Computed values

With r2SCAN+rVV10, we obtain for the polar Pca2₁ phase of ZrO2 with 6.25 cat.% Ba and 12.5 cat.% Ta (stress-free, one Zr26Ta4Ba2O64 SQS, homogeneous ferroelectric reversal, oxygen shifting across the cation planes via the Pbcm phase) a volume per cation at the transition state of 34.11 Å3 and a computed bandgap (at the transition state) of 3.69 eV. With DFT (LDA), we obtain for a bilayer of H-MoSeTe (Te-Mo-Se from the bottom) on H-MoSeTe (Se-Mo-Te from the bottom) sliding from AbA BcB to AbA CaC stacking (sites labeled bottom to top, uppercase for anions and lowercase for cations) (remark: not checked against measurements) a 2D stiffness coefficient C11 of a single layer of 110.0 N/m and a 2D stiffness coefficient C12 of a single layer of 22.2 N/m. Calculations on WC (tungsten carbide) in No. 187 (WC-type, (10-10)[0001] shear, other stress components relaxed) with RPBE yield a τ_true(γ = 14.9%) of 31.1 GPa, a τ_true(γ = 16.2%) of 30.6 GPa and a τ_true(γ = 17.5%) of 29.8 GPa. With RPBE, we obtain for Mg diffusion in bulk Cu (remark: the same calculation in r2SCAN missed its lab check) a relative energy of substitutional Mg, referenced to the most stable Mg state there of 0.00 eV and an E(Mg_Cu + V_Cu pair) − E(most stable Mg state there) of 0.89 eV. Calculations on C on O's site in HfO2 in Pca21 (on the O site with 4 Hf neighbours at a mean 2.18 Å, net spin 0 μB at charge +6 and 1 μB at charge +5, in a metastable form at charge +6) with HISS (remark: it has rearranged away from the named sites; one charge is never the lowest (negative U); an unsure charge correction; a lower structure may be missing; such barriers missed their lab check, and real ones can be far lower) yield a classical hole trapping barrier from configuration-coordinate potential energy curves, defect charge +5 before capture of 0.00 eV and a hole capture barrier from Marcus theory (initial charge state +5) of 0.00 eV. Calculations on AlSb (F-43m) with a substitutional magnesium concentration of 1.1×10²¹ cm⁻³ (6.25% of the aluminum sublattice) (periodic doping, neutral charge state, lattice vectors held at pristine r2SCAN+rVV10 values, SOC off) with LAK on r2SCAN geometries (remark: the same calculation in HSE06 missed its lab check) yield a rigid-band optical mass of the undoped host at the same hole density of 0.446 m0 and an unscreened Drude plasma frequency of the pure host with equivalent rigid-band hole doping of 1.82 eV. With LC-ωPBE-D3(BJ)/SMD//B3LYP-D4, we obtain for the aqueous cleavage of the Si-N bond of SiCl(OH)2-NHSiH3 (a cluster model of nitride with leftover Cl) by HF2⁻ with NH4⁺ (with 3 extra water molecules treated explicitly, 1 mol L⁻¹ preassembled etchant, via an associative pathway) (remark: this method missed its lab check; the change with temperature is unreliable; ωB97M-V's Si-N barriers are far below those from measured etch rates) a log10 k (Eyring, per bond, k in s⁻¹, 80 °C, 1 M preassociated etchant) of 4.2. Calculations on the polar Pca2₁ phase of HfO2 with 6.25 cat.% Y and 3.12 cat.% W (fully relaxed, one Hf29Y2WO64 special quasirandom structure (SQS), single-domain, x_1 along the long axis and x_3 along P, with P referenced to fluorite) with DFT-HSE06 (remark: not checked against measurements) yield a piezoelectric strain constant d33 of -1.7 pm/V, a piezoelectric strain constant d31 of -5.2 pm/V, a piezoelectric strain constant d32 of -1.6 pm/V, a piezoelectric strain constant d15 of -3.9 pm/V, a piezoelectric strain constant d24 of 5.6 pm/V and a d33,f with in-plane substrate clamping, along c of -3.44 pm/V. Calculations on Mg impurity in MoP (molybdenum phosphide) in No. 187 (element-rich limits at μi = μi(pure element) or where a vacancy formation energy reaches zero, other compounds neglected) with PBEsol on r2SCAN geometries (remark: not checked against measurements) yield a Q_int (equilibrium, Mo-rich, from the most stable site) of 5.18 eV and a Q_int (equilibrium, P-rich, from the most stable site) of 6.70 eV. With DFT-HSE06, we obtain for the vacancy–Be complex (V(Al)–Be(Al)) in wurtzite aluminum nitride in No. 186 (charge -1, spin 3/2, about Cs symmetry, nucleus: N with 1 Be at 1.76 Å and 2 Al at 1.87 Å, with the most spin) (remark: a state with opposed spins is lower; the ground state is unsure) an a_iso(¹⁴N) of 8.39 MHz, a ¹⁴N anisotropic hyperfine constant b (A∥ = a + 2b) of 12.0 MHz, a ¹⁴N quadrupole coupling constant e²qQ/h of 5.28 MHz, an EFG asymmetry parameter η of 0.03, a net unpaired spin inside the atomic Voronoi polyhedron of 0.789 electrons and a l = 0 projected spin population in the atom's PAW sphere of 0.019 electrons. With optB86b-vdW on r2SCAN geometries, we obtain for vacancy-mediated migration of vanadium in TiB2 (titanium diboride) in No. 191 (substitutional on the Ti site, paired with a Ti vacancy, chemical potentials limited by the elemental phases or spontaneous vacancy formation, competing compounds neglected) (remark: the same calculation in r2SCAN missed its lab check; may not be converged with the cell's size; diffusion in real samples may be far faster) an Ea for diffusion, equilibrium cv, Ti-rich of 11.12 eV and an Ea for diffusion, equilibrium cv, B-rich of 7.83 eV. With PBEsol on r2SCAN geometries, we obtain for Li interstitial in a-Ru80P20 (starting positions at the largest voids, after relaxation, mean over sites) (remark: not checked against measurements; a learned potential made the glass) a solution energy relative to bulk Li of -0.08 eV and a dissolution energy at the saddle point of the lowest-barrier hop, relative to bulk Li of 1.27 eV. Calculations on an O atom (bonded to 1 In and 2 Ga; 3.70 Å from the defect) at interstitial H (charge -1; as a hydroxyl; nearest metals Ga at 2.5 Å, Ga at 2.6 Å, In at 2.8 Å, Ga at 2.8 Å and Ga at 3.6 Å) in amorphous In-Ga-Zn oxide (In:Ga:Zn = 1:4:1) with LAK on r2SCAN geometries (remark: such values missed their lab check; a learned potential made the glass; metals trap two of the electrons, and in HSE06 such forms are almost never as stable as charge +1) yield a ¹⁷O QCC (C_Q) of 3.27 MHz. Calculations on a Ga atom (bonded to 4 O; 3.53 Å from the defect) at interstitial H (charge -1; as H on metal; nearest metals In at 1.8 Å, Ga at 2.5 Å, Ga at 2.7 Å, Ga at 2.9 Å and Ga at 3.0 Å) in indium gallium oxide (amorphous, 1 In per 5 Ga) with DFT-r2SCAN (remark: such values missed their lab check; a learned potential made the glass; usually not the lowest form at this charge) yield a ⁷¹Ga C_Q of 12.9 MHz and an EFG asymmetry parameter η of 0.24. With r2SCAN+rVV10, we obtain for initially bare 4H-SiC(11-20), after adsorbing 0.9 HCl per nm² (1.07 nm² cell) (remark: this method missed its lab check on level shifts) a VBM of the upper half of the slab vs. vacuum of -5.69 eV and a lowest empty level of the top half of the slab, measured from vacuum of -4.67 eV. Calculations on an O DB (two Al backbonds) + H near the a-Al2O3/ML-MoS2 interface (a-Al2O3 side of interface 1, d = 1.3 Å) with HISS (remark: one site in one model; a lower structure may be missing; not checked against measurements) yield an Eb(H) at constant q = 0 (vs. free H atom, Eb > 0 means bound) of 5.11 eV.